Q: What does WC give for AgBa₂ (P-3m1) (remark: without LO-TO splitting)?
A: The highest-frequency Γ mode without LO–TO splitting is 110 1/cm.

Task: estimate the MACE-MPA-0 (machine-learned potential) result for Mn₃Nb₂Sc (P4/mmm) (at 4 GPa) (remark: without LO-TO splitting).
Answer: highest-frequency Γ mode without LO–TO splitting 245 1/cm

Task: estimate the PBEsol result for SnTiHfO₆ (P312) (at 3 GPa) (remark: without LO-TO splitting).
Answer: highest-frequency Γ mode without LO–TO splitting 725 1/cm

Q: What does r2SCAN give for TaTi2Ru3 (P4/mmm) (remark: without LO-TO splitting)?
A: The highest-frequency Γ mode without LO–TO splitting is 313 1/cm.